[r²SCAN] LiSrZnF6(11-20) slab in P312, no. 149, d_slab = 7.7 Å: electron work function = 8.9 eV
[HISS] TiV2C2(010) slab in Immm, no. 71, d_slab = 6.0 Å: electron work function = 3.8 eV
[DFT-LDA] YAsTe(001) slab in Pnma, no. 62, d_slab = 6.0 Å: electron work function = 4.5 eV
[HSE] Zr2TiC2(010) slab in C2/m, no. 12, d_slab = 7.0 Å: electron work function = 3.7 eV
[GGA-PBEsol] HfTaN(100) slab in P4/nmm, no. 129, d_slab = 8.2 Å: electron work function = 3.5 eV
[optB88-vdW] LaIr4Ge6 in I-42m, (001) surface, 8.9 Å film: electron work function = 4.7 eV
[r²SCAN] Mg2Hf2Pt3 in R-3m, (10-11) surface, 11.7 Å film: electron work function = 3.3 eV
[DFT-LDA] AuZn2Ga(110) slab in P4/mmm, no. 123, d_slab = 12.3 Å: electron work function = 4.6 eV
[HSE] Ta3W5(110) slab in P4/mmm, no. 123, d_slab = 9.0 Å: electron work function = 4.8 eV
[vdW-DF3-opt2] ZrW4Mo5(110) slab in P4/mmm, no. 123, d_slab = 6.7 Å: electron work function = 4.9 eV
[HSE] BaAu in Pnma, (100) surface, 4.1 Å film: electron work function = 2.1 eV
[r2SCAN+SOC] WMo in P4/nmm, (100) surface, 8.9 Å film: electron work function = 4.8 eV